First-principles data

We ran PBE0-D3(BJ)/SMD//B3LYP-D4 with no outer waters and a literature proton hydration energy on the acid dissociation C2H3O2S⁻ ⇌ C2H2O2S²⁻ + H⁺ in aqueous solution (ligand, in any protonation state: thioglycolate) (remark: the same calculation in ωB97M-V/SMD missed its lab check; the method's mean absolute error on like measurements is 3.8 log units) and found that its acid dissociation constant (pKa) at 25 °C is 21.0.

When the aqueous-phase deprotonation reaction [Al(C3H3O4)(H2O)4]²⁺ → [Al(C3H2O4)(H2O)4]⁺ + H⁺ (ligand, in any protonation state: malonate) is calculated with ωB97M-V/SMD//B3LYP-D4 with 12 explicit outer waters (remark: this method missed its lab check; the method's mean absolute error on like measurements is 1.6 log units), the acid dissociation constant (pKa) at 25 °C is -1.9 and the standard Gibbs free energy of reaction at 25 °C is -11.0 kJ/mol.

We ran ωB97M-V/SMD//B3LYP-D4 with no outer waters and a literature proton hydration energy on the acid dissociation [TiF(OH)3(H2O)2] ⇌ [TiF(OH)4]⁻ + H2O + H⁺ in aqueous solution (remark: this method missed its lab check; the method's mean absolute error on like measurements is 4.1 log units) and found that its acid dissociation constant (pKa) at 25 °C is 4.9 and its standard Gibbs free energy of reaction at 25 °C is 28.2 kJ/mol.

When the aqueous equilibrium [WO2F2(OH)(H2O)]⁻ ⇌ [WO2F2(OH)2]²⁻ + H⁺ is calculated with ωB97M-V/C-PCM//B3LYP-D4 with no outer waters and a literature proton hydration energy (remark: the same calculation in ωB97M-V/SMD missed its lab check), the acid dissociation constant (pKa) at 25 °C is 10.7.

We ran PBE0-D3(BJ)/SMD//B3LYP-D4 with no outer waters and a literature proton hydration energy on the loss of H⁺ and H2O from [In(C4H4O6)(H2O)4]⁺ to give [In(C4H4O6)(OH)(H2O)2] in water (ligand, in any protonation state: L-tartrate) (remark: the same calculation in ωB97M-V/SMD missed its lab check; the method's mean absolute error on like measurements is 4.1 log units) and found that its acid dissociation constant (pKa) at 25 °C is 2.6.

When the aqueous-phase deprotonation reaction [Sc(OH)(H2O)5]²⁺ → [Sc(OH)2(H2O)4]⁺ + H⁺ is calculated with r2SCAN-D4/SMD//B3LYP-D4 with 12 explicit outer waters (remark: the same calculation in ωB97M-V/SMD missed its lab check; the method's mean absolute error on like measurements is 2.6 log units), the acid dissociation constant (pKa) at 25 °C is 4.4.

When the aqueous equilibrium C4H7NO4 ⇌ C4H6NO4⁻ + H⁺ (ligand, in any protonation state: iminodiacetate) is calculated with ωB97M-V/C-PCM//B3LYP-D4 with no outer waters and a literature proton hydration energy (remark: the same calculation in ωB97M-V/SMD missed its lab check), the acid dissociation constant (pKa) at 25 °C is 3.1.

When the aqueous equilibrium [Ca(OH)(H2O)6]⁺ + H2O ⇌ [Ca(OH)2(H2O)6] + H⁺ is calculated with ωB97M-V/SMD//B3LYP-D4 with no outer waters and a literature proton hydration energy (remark: this method missed its lab check; the method's mean absolute error on like measurements is 4.1 log units), the acid dissociation constant (pKa) at 25 °C is 15.9 and the standard Gibbs free energy of reaction at 25 °C is 90.7 kJ/mol.